Crystal  Space group  Method  Wire grid polarizer contrast ratio at 365 nm [dB]  Wire grid polarizer transmission (365 nm) [%]
rhombohedral Zr₂CO  R3̄m  Meep, on r²SCAN  9.5  62
Zr₂InN MAX phase  -  Meep, on r²SCAN  24.6  65
monoclinic actinium iridium oxide Ac₅Ir₂O₁₂  C2/m  Meep, on r²SCAN with the gap of HSE06  4.4  82
Ni2Ge  P63/mmc  Meep, on r²SCAN  22.6  66
antifluorite magnesium stannide  -  Meep, on r²SCAN with the gap of HSE06  37.4  72
orthorhombic PdInSn₂ intermetallic  Cmce  Meep, on r²SCAN+rVV10  27.5  72
monoclinic titanium vanadium oxide Ti₂VO₄  C2/m  Meep, on r²SCAN+U with the gap of HSE06  4.6  78
hexagonal Sc₅Pt₃ intermetallic  P6₃/mcm  Meep, on r²SCAN+rVV10  26.3  66
tetragonal manganese iridium oxide MnIrO₄  I4₁md  Meep, on r²SCAN+rVV10 with the gap of HSE06  22.1  66
monoclinic Zr₆Mn₇ intermetallic  C2/m  Meep, on r²SCAN+rVV10  28.7  66
monoclinic sodium nickel oxide  -  Meep, on r²SCAN+U with the gap of HSE06  2.7  91
InRuO4  P2/c  Meep, on r²SCAN with the gap of HSE06  13.0  72